DFT results

SrRhCoSi2 (I-4m2), neutral cobalt vacancy, 25-atom cell, from the pure elements by DFT (LDA) (remark: doubtful: it includes the strain energy of another functional's geometry) → E_f 1.90 eV
ZrNbCo4 (F-43m), neutral cobalt vacancy, 24-atom cell, from the pure elements by DFT-PBEsol → E_f 2.31 eV
Cd3ZnSSe3 (Amm2), neutral cadmium vacancy (next to 1 S and 3 Se), 32-atom cell, from the pure elements by rev-vdW-DF2 (remark: doubtful: it includes the strain energy of another functional's geometry) → E_f 3.15 eV
MgHgS2 (Pmc21), neutral Mg vacancy, 32-atom cell, from the pure elements by BEEF-vdW (remark: doubtful: it includes the strain energy of another functional's geometry) → E_f 5.50 eV
Ca2ScAg3 (P4/mmm), neutral calcium vacancy, 24-atom cell, from the pure elements by PET-OMAD-S (machine-learned potential) → E_f 1.83 eV
LiCuAl2Se4 (I-4), neutral Al-on-Cu antisite, 64-atom cell, from the pure elements by DFT-PBEsol → E_f 2.25 eV
HgTl2F2 (I4/mmm), neutral mercury-on-thallium antisite defect, 25-atom cell, from the pure elements by hybrid DFT (HSE06) (remark: doubtful: it includes the strain energy of another functional's geometry) → E_f 1.84 eV
Ti6Al2N (Fm-3m), neutral aluminum vacancy, 36-atom cell, from the pure elements by DFT-PBEsol → E_f 3.81 eV
ZrCo3Si2 (P6/mmm), neutral carbon interstitial defect, 36-atom cell, from the pure elements by DFT-PBEsol → E_f 1.36 eV
In3NPSb (Cm), neutral In vacancy (site 6 of 6), 36-atom cell, from the pure elements by hybrid DFT (HSE06) (remark: doubtful: it includes the strain energy of another functional's geometry) → E_f 3.58 eV
Ir6CoNi (C2/m), neutral iridium vacancy (next to 2 Co, 8 Ir and 2 Ni), 32-atom cell, from the pure elements by MACE-MPA-0 (machine-learned potential) → E_f 2.11 eV
Zr6Sn2O (P4/mnc), neutral Sn-on-Zr antisite (14-fold site), 36-atom cell, from the pure elements by DFT (r2SCAN) → E_f 1.02 eV
MgCd2Zn3Te6 (Pmm2), neutral tellurium vacancy (site 6 of 6), 24-atom cell, from the pure elements by DFT-PBEsol → E_f 2.53 eV
Al2CO (P-4m2), neutral carbon vacancy, 32-atom cell, from the pure elements by r2SCAN+D3(BJ)-ATM → E_f 3.14 eV
Cs2AsTe3 (P21/c), neutral cesium vacancy (7-fold site), 24-atom cell, from the pure elements by PBEsol+D3(BJ) (remark: doubtful: it includes the strain energy of another functional's geometry) → E_f 3.62 eV
AuNbS3 (Cmcm), neutral hydrogen interstitial defect, 30-atom cell, from the pure elements by hybrid DFT (HSE06) (remark: doubtful: it includes the strain energy of another functional's geometry) → E_f 0.87 eV
In5GaP4Sb2 (C222), neutral native phosphorus interstitial, 24-atom cell, from the pure elements by DFT (r2SCAN) (remark: doubtful) → E_f 2.61 eV
SrGaSi (I41md), neutral gallium vacancy, 30-atom cell, from the pure elements by r2SCAN+D3(BJ)-ATM (remark: doubtful: it includes the strain energy of another functional's geometry) → E_f 1.06 eV
SrNb6Sn6 (P6/mmm), neutral tin vacancy (site 1 of 3), 26-atom cell, from the pure elements by MACE-MPA-0 (machine-learned potential) → E_f 2.97 eV
HfNi7As2 (I4/mmm), neutral hafnium vacancy, 50-atom cell, from the pure elements by optB86b-vdW (remark: doubtful: it includes the strain energy of another functional's geometry) → E_f 3.82 eV
SnSi4CGe4 (I-4m2), neutral silicon vacancy (next to 4 Ge), 50-atom cell, from the pure elements by PET-OMat-S (machine-learned potential) → E_f 0.12 eV
Hg3Zn3Se2Te4 (Cm), neutral selenium vacancy (site 1 of 2), 36-atom cell, from the pure elements by DFT (r2SCAN) → E_f 1.74 eV
Al3BP2As2 (Pmm2), neutral boron vacancy, 72-atom cell, from the pure elements by DFT (r2SCAN) → E_f 1.56 eV
Y8PtSe3S4 (R-3m), neutral yttrium vacancy (next to 3 S and 3 Se), 64-atom cell, from the pure elements by hybrid DFT (HSE06) (remark: doubtful: it includes the strain energy of another functional's geometry) → E_f 1.15 eV
Ti3InN2 (P63/mmc), neutral indium vacancy, 48-atom cell, from the pure elements by hybrid DFT (HSE06) (remark: doubtful: it includes the strain energy of another functional's geometry) → E_f 1.90 eV
Ca2YCu9 (C2/m), neutral copper vacancy (site 2 of 3), 36-atom cell, from the pure elements by DFT (r2SCAN) → E_f 1.06 eV
Ag3Cu2Al3 (P3m1), neutral copper vacancy (next to 3 Al and 9 Cu), 32-atom cell, from the pure elements by hybrid DFT (HSE06) (remark: doubtful: it includes the strain energy of another functional's geometry) → E_f 0.80 eV
MgGa2Se2Te2 (P1), neutral Mg-on-Ga antisite (site 1 of 2), 35-atom cell, from the pure elements by DFT (r2SCAN) → E_f -0.11 eV
HgGa2Se2Te2 (C2), neutral selenium vacancy, 35-atom cell, from the pure elements by DFT-PBEsol → E_f 2.08 eV
In5Ga3Te3Se5 (P1), neutral selenium vacancy (site 1 of 5), 32-atom cell, from the pure elements by PET-MAD-S 1.6+D3(BJ) (machine-learned potential) → E_f 2.84 eV
V3Pd5 (Cmmm), neutral palladium-on-vanadium antisite defect (next to 8 Pd and 4 V), 32-atom cell, V-rich by DFT-PBEsol → E_f 0.26 eV
In2Ga2STe5 (Cm), neutral indium vacancy (next to 1 S and 3 Te), 30-atom cell, from the pure elements by hybrid DFT (HSE06) (remark: doubtful: it includes the strain energy of another functional's geometry) → E_f 2.00 eV